Computed values

At the r2SCAN+rVV10 level, the band of the antisymmetric Ru-O stretch of O bonded to three Ru (2 modes per cell) at the reacting site after the step MoO2Cl2 → MoOCl2* + O* on clean Ru(0001) (simulation cell of 1.0 nm²) (remark: the product may have lower forms) shows a mean length of the stretching bonds of 1.987 Å and a Cartesian force constant between the bond's two atoms (along the bond) of 9.9 eV/Å².

According to RPBE//rev-vdW-DF2, atomic O adsorbed on Rh(111) precovered with 9.9 O per nm² (1.01 nm² cell) (remark: the same calculation in rev-vdW-DF2 missed its lab check on clean surfaces) has a formation energy (against H2O(g) and H2(g)) of 2.10 eV and a change in adsorption energy from the clean surface (positive if weaker) of 1.49 eV.

According to r2SCAN+rVV10, the etch step (*O)4Si + HF(g) + HF(g) → (*O)3SiF + *OH + HF(g) (HF breaking the Si-O back bond, with a second HF as the proton's relay) on bare α-quartz SiO2(0001), closed by siloxane bridges (in-plane cell area of 1.44 nm²) (remark: this method missed its lab check on barriers; a higher saddle may lie on the way; a lower path may exist) has an activation barrier (from the adsorbed state) of 2.93 eV, a transition-state energy (relative to the separated reactants) of 2.22 eV and a reverse barrier (from the adsorbed products) of 3.16 eV.

At the harmonic transition-state theory on optB88-vdW//rev-vdW-DF2 level, the dissociation of adsorbed CH₃CH₂CH₂CH into adsorbed CH₃CH₂CH₂C and adsorbed H on the Ru/Si-terminated (110) surface of CsCl-type RuSi (remark: the same calculation in rev-vdW-DF2 missed its lab check on barriers) shows a log10 of the forward rate constant in s⁻¹ (200 °C) of 11.7, a log10 of the forward rate constant in s⁻¹ (300 °C) of 12.0, a log10 of the forward rate constant in s⁻¹ (400 °C) of 12.2 and a log10 of the backward rate constant in s⁻¹ (300 °C, per site at unit coverages) of 9.7.

According to transition-state theory on rev-vdW-DF2//r2SCAN+rVV10, the reaction [C4H10N]H* + RuO4 → [C4H10N]ORuO2(OH)* at a full inhibitor layer of butylamine (bound by BuNH2 → C4H11N*; 1.7 per nm²), less one molecule per cell, on amorphous Si3N4 with 4.3 NH2 and 4.3 NH per nm² (1.16 nm² cell, gas at 10 Pa) (remark: not checked against measurements; a higher saddle may lie on the way; a lower path may exist; an unconfirmed saddle; its edge-sharing tetrahedra may be unusually reactive; one patch of a glass that a learned potential made; the adsorbed precursor is ionized, so this holds only at about one per cell; the slab has a lower form; with estimated vibrations) has a log10 of the net rate per site in s⁻¹, ignoring competing reactions (150 °C) of -1.5, a log10 of the net rate per site in s⁻¹, ignoring competing reactions (250 °C) of -1.3 and a log10 of the net rate per site in s⁻¹, ignoring competing reactions (350 °C) of -1.1.

At the LAK on r2SCAN geometries level, an O atom (neighbours Zn at 1.92 Å (which has 4 O), In at 2.20 Å (6 O), In at 2.28 Å (6 O), In at 2.31 Å (6 O); H at 2.24 Å; 2.24 Å from the defect) at interstitial H (charge 0; as H on metal; nearest metals Zn at 1.7 Å, Zn at 1.8 Å, In at 2.3 Å, In at 2.7 Å and Zn at 3.5 Å) in In-Zn-O in the amorphous phase (In:Zn at. ratio 1:2) (remark: a learned potential made the glass; this form is never the stable one in HSE06) shows a net s spin on the atom (in its PAW sphere) of 0.006 electrons and a net p spin on the atom (in its PAW sphere) of 0.124 electrons.

According to DFT-r2SCAN, an O atom (bonded to 1 Ga and 3 Zn; 3.03 Å from the defect) at an O vacancy holding two H (charge +2; as one H on metal and a hydroxyl; the missing O was bonded to 1 In, 1 Ga and 2 Zn; nearest metals Ga at 1.8 Å, In at 2.1 Å, Zn at 2.4 Å, Zn at 2.5 Å and In at 3.5 Å) in InGaZnO₄ (amorphous, quench rate = 270 K/ps) (remark: such values missed their lab check; a learned potential made the glass; the sign means little, as η is near 1) has a quadrupole coupling C_Q of ¹⁷O of 2.69 MHz and a field-gradient asymmetry η of 0.91.

At the RPBE ΔSCF on r2SCAN+rVV10 geometries level, a C atom (in C8H10O2Ru; bonded to O and Ru, and to 2 Ru and Al of the surface; one of 2 alike) of reacted tricarbonyl(2,3-dimethylbutadiene)ruthenium (split into C8H10O2Ru (on Al and Ru) and CO (on Ru)) on pristine RuAl (110) facet (coverage 1.00 × 10¹⁴ cm⁻²) (remark: not checked against measurements; other products may be lower) shows a core-level C 1s binding-energy shift (relative to C bonded to O and Ru in gaseous Ru(dmbd)(CO)3, after adding the adsorbate-free surface's work function) of -2.92 eV.

According to r2SCAN on r2SCAN+rVV10 geometries, the reaction Si-O + HF → Si-F + H-O of one molecule with one Si-O bond in vitreous Al₂SiO₅ (for the bond with the lowest-energy transition state found) (remark: barely checked against measurements; a learned potential made the glass; probably about 0.2 eV too low, to judge by coupled cluster on molecules; the search is unsure in glasses with a metal; the molecule may have easier ways to react; the attacked bond doesn't fully break) has an activation barrier (from the molecule's lowest state beside the bond) of 0.10 eV.

According to RPBE//r2SCAN+rVV10, the reaction 1/2 H2(g) → H(surface) on H-adsorbed Si(111) (θ = 11.7 H/nm², clean starting surface: 2×2 with adatoms and rest atoms) (cell area 1.53 nm²) (remark: r2SCAN+rVV10 missed its lab check on metals; a rebuilt layer, which a real surface needn't reach) has a mean reaction energy (from zero up to this coverage) of -0.57 eV and a mean reaction energy (from 10.4 per nm² up to this coverage) of -0.07 eV.

At the r2SCAN+rVV10 level, (N + F)-doped rutile TiO₂ (16-f.u. cell, O sites substituted with 1 N and 1 F) (lowest arrangement found, stress-free, space group Fmm2) (remark: not checked against measurements) shows a mean bond length of Ti of 1.952 Å, a shortest bond of Ti of 1.803 Å, an effective coordination number of Ti of 5.9, a largest displacement of Ti from its ideal site of 0.17 Å, a largest displacement of O from its ideal site of 0.05 Å and a largest displacement of N from its ideal site of 0.02 Å.

At the harmonic transition-state theory on RPBE//rev-vdW-DF2 level, the reaction C2H5* → CH3* + CH2* on Co(0001) shows a log10 of the forward rate constant in s⁻¹ (200 °C) of 2.3, a log10 of the forward rate constant in s⁻¹ (300 °C) of 4.3, a log10 of the forward rate constant in s⁻¹ (400 °C) of 5.7 and a log10 of the backward rate constant in s⁻¹ (300 °C, per site at unit coverages) of 5.1.

At the DFT-r2SCAN level, wurtzite Al0.75Sc0.25N with compensating vacancies on 4.17% of the cation sites and compensating vacancies on 4.17% of the N sites (stress-free, one quasi-random Al34Sc12N46 cell, lowest unconstrained path found for polarization reversal in 48 formula units) (remark: not checked against measurements) shows a switching barrier of 52.2 meV per formula unit.

According to rev-vdW-DF2, a 4-atom Ru cluster on bare α-Al2O3(0001) (unreacted with the surface) (remark: the same calculation in r2SCAN+rVV10 missed its lab check; the flat form isn't level) has an energy of the heaped or upright form less the flat-lying form of 0.98 eV.

According to r2SCAN+rVV10, a free-standing (1̄11) slab of monoclinic (P21/c) HfO₂ with 5 cation layers (1 NH₃ adsorbed on each surface per 44 Å² cell) (remark: not checked against measurements) has a spacing between cation layers 1 and 2 (counted from the surface, mean of both faces) of 3.145 Å and a spacing between cation layers 2 and 3 (counted from the surface, mean of both faces) of 3.136 Å.

At the DFT-PBEsol level, Li and Zr co-doped wurtzite GaN (12.5% and 25% of cation sites, respectively) (fully relaxed, single Ga₃₀Zr₁₂Li₆N₄₈ SQS) (remark: not checked against measurements) shows a static permittivity perpendicular to c (at fixed strain) of 12.10 and a static permittivity along c (at fixed strain) of 20.45.

According to RPBE + a Boltzmann size-effect model, B19 WIr (no grain boundaries, completely diffuse surface scattering, orientation average) (remark: not checked against measurements; its bulk resistivity comes from a calculation that missed its lab check) has a square-wire resistivity at 295 K (5 nm wide) of 28.4 μΩ cm, a square-wire resistivity at 295 K (10 nm wide) of 20.0 μΩ cm, a square-wire resistivity at 295 K (20 nm wide) of 15.8 μΩ cm and a square-wire resistivity at 295 K (50 nm wide) of 13.4 μΩ cm.

At the scalar-relativistic Hartree-Fock level, a single gas-phase pair of neutral S and As atoms (head-on approach along the lowest potential curve found, at the stated c.m. energy) (remark: not checked against measurements) shows a distance of closest approach (at 1000 eV) of 0.510 Å and a distance of closest approach (at 3000 eV) of 0.3357 Å.

According to rev-vdW-DF2, solid In(C10H18NO2)2Cl (C10H18NO2 has SMILES CCOCCCN=C(C)C=C(C)[O-]) (molecular solid, space group: P21/c, formula units per primitive cell: 4, packing: hypothetical, from the Ga analog) has a mean In-Cl bond length of 2.446 Å, a mean In-O bond length of 2.122 Å, a mean In-N bond length of 2.201 Å, a shortest intermolecular C-H contact of 2.66 Å, a shortest intermolecular Cl-H contact of 2.72 Å and a shortest intermolecular H-H contact of 2.23 Å.

According to r2SCAN-D4/SMD//B3LYP-D4, the aqueous cleavage of the Si-O bond of Si(OH)3-OSiH3 (a cluster model of SiO2) by H2PO4⁻ (3 further explicit waters, etchant at 1 mol/L, an alternative to the lowest path found, associative path) (remark: this method missed its lab check) has a Gibbs energy barrier at 25 °C (largest rise from the reactants or any minimum reached first) of 59.4 kJ/mol.

At the r2SCAN + SOC level, orthorhombic ruthenium antimonide (RuSb) [Pnma] (remark: not checked against measurements) shows a ballistic conductance per area (across the (001) plane) of 0.523 ×10¹⁵ S/m², a ballistic conductance per area (across the (100) plane) of 0.521 ×10¹⁵ S/m², a ballistic conductance per area (across the (010) plane) of 0.679 ×10¹⁵ S/m², a ballistic conductance per area (across the (110) plane) of 0.666 ×10¹⁵ S/m², a ballistic conductance per area (across the (101) plane) of 0.499 ×10¹⁵ S/m² and a ballistic conductance per area (across the (011) plane) of 0.682 ×10¹⁵ S/m².

At the DFT-r2SCAN level, orthorhombic lithium lanthanum silicide (Li₂La₂Si₃) [Cmcm] (r2SCAN-relaxed structure, a < c < b) shows a ballistic conductance per area (across the (001) plane) of 0.104 ×10¹⁵ S/m², a ballistic conductance per area (across the (100) plane) of 0.0995 ×10¹⁵ S/m², a ballistic conductance per area (across the (010) plane) of 0.0581 ×10¹⁵ S/m², a ballistic conductance per area (across the (110) plane) of 0.0988 ×10¹⁵ S/m², a ballistic conductance per area (across the (101) plane) of 0.102 ×10¹⁵ S/m² and a ballistic conductance per area (across the (011) plane) of 0.101 ×10¹⁵ S/m².

According to CCSD(T)//PBE0-D3(BJ), the gas-phase reaction BiPh3 + H2O → BiPh2(OH) + C6H6 (remark: not checked against measurements) has a reaction enthalpy at 298 K of -14.3 kJ/mol.

According to B2GP-PLYP-D3(BJ)//ωB97X-D3(BJ), gas-phase negative ion formation via e⁻ + VO₂Cl → VOCl⁻ + O (remark: not checked against measurements) has a thermochemical threshold energy at 0 K of 4.49 eV.